Computed values

BaBi2O6 (space group P-31m) / N12-SX / calculated smallest direct gap 3.000 eV [experiment: band gap 1.93 eV (PbSb2O6 type)]
MnRh6Al5 (space group Cmmm) / LDA / near-Fermi-level density of states (DOS, window half-width ≈ 0.4 eV) 0.267 states/eV per atom / spin polarization near the Fermi level 13.69 % / maximum site-projected spin moment 3.695 μB
BaMg2PNO8 (space group P3) / PBEsol / ⟨ε∞⟩ 2.610 / mean long-wavelength refractive index 1.616 / refractive index difference ne − no 0.002
SrPbTeO6 (space group P312), neutral vacancy on the O sublattice, 27-atom cell / SCAN+rVV10 / calculated largest spacing between adjacent energy levels near the Fermi level 1.859 eV / calculated E_gap (HOMO-LUMO) 1.859 eV
Mg3Ag3Zn2 (space group Immm), (100) surface, 5.0 Å film / HSEsol / WF 3.79 eV
AuCu2Zn (space group I4/mmm), Ga substitutional on Au, 1 in 8 / PET-OMat-S (machine-learned potential) / energy of substitution 0.01 eV
Sc2ZnGa (space group P4/mmm), Si substitutional on Ga, 1 in 8 / HSE06 (remark: doubtful: it includes the strain energy of another functional's geometry) / energy of substitution 0.03 eV
delafossite ScCuO2 (space group R-3m), Au substitutional on Cu, 25% Au / HSE06 / lattice parameter along the a axis 3.228 Å / length of lattice vector c 17.36 Å / average of the 2 shortest interatomic distances from the doping site 1.971 Å / volume change per atom 2.136 %
V3W5 (space group P4/mmm), (110) surface, 10.9 Å film / HSE06 (remark: doubtful: it includes the strain energy of another functional's geometry) / specific surface energy 3.47 J/m^2
BaIn4Bi2 (space group P4_2/mnm) / r2SCAN / near-Fermi-level density of states (DOS, window half-width ≈ 0.4 eV) 0.445 states/eV per atom
Hf2MnRh(1 1 0) (space group P4/mmm), 6.7 Å film / PBEsol+DMFT / highest long-lived on-site d-electron moment in the paramagnetic (PM) phase 2.010 μB / max. d-shell μ_inst 2.627 μB
Cs4BaSrCd2As4 (space group I-42m) / PBEsol+D3 / hole eff. mass (directional harmonic avg.) 1.915 m_e / formation energy referenced to the P-4m2 phases of Cs2SrCdAs2 and Cs2BaCdAs2 1.595 meV/atom